First-principles data

ordered MgGa0.5Al1.5O4 in #12
functional: PBE+D3(BJ)
theoretical widest gap near the Fermi level: 3.826 eV
theoretical gap between filled and empty levels: 3.826 eV

SnMo6S8 in #148, Cl substitutional on S (3-fold site), site fraction 1/16
functional: DFT-LDA
remark: doubtful: it includes the strain energy of another functional's geometry
substitution energy: -0.29 eV